Simulation summary

Q: What does DFT-PBEsol give for Ir-site Lu in SnIr [P3̄m1] (on 1 of 18 sublattice sites)?
A: The mean density of states in a window of roughly ±0.4 eV centred on EF is 0.444 states/eV per atom.

Q: What does optB88-vdW give for Sn₄MgSe₅ [C2/m]?
A: The mean density of states in a window of roughly ±0.4 eV centred on EF is 0.055 states/eV per atom.

Task: estimate the DFT (r2SCAN) result for the neutral Sr vacancy (14-fold site) in SnIn₅Sr₃Ba₂ [P6̄m2] (simulation box of 33 atoms).
Answer: mean density of states in a window of roughly ±0.4 eV centred on EF 0.403 states/eV per atom

Task: estimate the r2SCAN+D3(BJ)+SOC result for InNbTaC [P6̄m2].
Answer: mean density of states in a window of roughly ±0.4 eV centred on EF 0.395 states/eV per atom

Q: What does DFT-PBEsol give for a neutral Co-on-Si antisite in TiCoSi [P4/nmm] (24-atom cell)?
A: The mean density of states in a window of roughly ±0.4 eV centred on EF is 0.844 states/eV per atom.

Task: estimate the hybrid DFT (HSE06) result for La2Pd4Sb3As [P-4m2].
Answer: mean density of states in a window of roughly ±0.4 eV centred on EF 0.296 states/eV per atom

Task: estimate the r2SCAN+D3(BJ)-ATM result for Zn₃Y₂Mg [P3̄m1].
Answer: mean density of states in a window of roughly ±0.4 eV centred on EF 0.471 states/eV per atom

Q: What does mBEEF give for AlGa₄N₂P₃ [Cm]?
A: The mean density of states in a window of roughly ±0.4 eV centred on EF is 0.044 states/eV per atom.

Task: estimate the DFT (r2SCAN) result for Sc-site La (site 1 of 2) in Sc₃Te₄ [Cmmm] (on 1 of 12 sublattice sites).
Answer: mean density of states in a window of roughly ±0.4 eV centred on EF 0.412 states/eV per atom

Task: estimate the DFT (r2SCAN) result for the neutral O vacancy in In₃Ti₉O₂ [P3̄m1] (simulation box of 28 atoms).
Answer: mean density of states in a window of roughly ±0.4 eV centred on EF 1.016 states/eV per atom

Q: What does hybrid DFT (HSE06) give for Nb-site W in Rh₂Ru₄NbTa [P4/mmm] (on 1 of 4 sublattice sites)?
A: The mean density of states in a window of roughly ±0.4 eV centred on EF is 0.707 states/eV per atom.

Task: estimate the TPSS result for Ir₅Cr₄V [P4/mmm].
Answer: mean density of states in a window of roughly ±0.4 eV centred on EF 1.002 states/eV per atom